Simulation summary

PET-OMat-S (machine-learned potential) run on Pd3PtCd2 [#123] finished: bulk modulus = 134 GPa
MACE-MPA-0 (machine-learned potential) run on V3Pt5 [#38] finished: bulk modulus = 220 GPa
r2SCAN+D3(BJ) run on Sn3SSe5 [#157] finished: bulk modulus = 33 GPa
SevenNet-0 (machine-learned potential) run on ordered Mg2Si0.5Ge0.5O4 [#26] finished: bulk modulus = 112 GPa
SevenNet-0 (machine-learned potential) run on Co3PtPd [R3m] finished: bulk modulus = 169 GPa
r²SCAN run on ordered Hg0.75Zn0.25Se0.25Te0.75 [#25] finished: bulk modulus = 45 GPa
PET-OMat-S+D3(BJ) (machine-learned potential) run on YAl2InN4 [#10] finished: bulk modulus = 200 GPa
MACE-MPA-0 (machine-learned potential) run on CaMg3B16 [#6] finished: bulk modulus = 170 GPa
GGA-PBEsol run on ordered Hf0.5Ti0.5S2 [#4] finished: bulk modulus = 73 GPa
EAM (force field) run on Ni5PtAl2 [I4/mmm] finished: bulk modulus = 127 GPa
GGA-PBEsol run on HfTaN [#129] finished: bulk modulus = 239 GPa
GGA-PBEsol run on MnPt4Zn3 [#47] finished: bulk modulus = 201 GPa
GGA-PBEsol run on Ba2CaScTi2O9 [#164] finished: bulk modulus = 160 GPa
GGA-PBEsol run on FrKI2 [#166] finished: bulk modulus = 11 GPa
GGA-PBEsol run on Zr4PtGa [I422] finished: bulk modulus = 133 GPa
GGA-PBEsol run on AlGaGe4Sb2 [I-4] finished: bulk modulus = 56 GPa